SevenNet-l3i5 (machine-learned potential) gives Co₅Ta (space group P6̄2m, hexagonal) (remark: without LO-TO splitting) a highest optical phonon frequency at Γ of 295 1/cm.